DFT results

hydroxylated (001) surface of monoclinic HfO2 with 7.6 bridging OH groups per nm², surface Hf atom (bonded to 6 O, and to Cl of the adsorbate; 1.1 Å below the adsorbate-free surface's top heavy atom; Hf-O 2.04 to 2.22 Å, Hf-adsorbate Cl 2.73 Å) beside intact adsorbed SiCl4, surface coverage 0.95 nm⁻² by r2SCAN ΔSCF on r2SCAN+rVV10 geometries (remark: its lab check passed, but had no case like this; less sure for a transition metal in a compound) -> XPS chemical shift of Hf 4f7/2 from the substrate component 0.49 eV, ΔBE_initial(Hf 4f7/2) vs. substrate peak 0.38 eV, core-hole screening contribution to the Hf 4f7/2 BE shift relative to the substrate signal 0.11 eV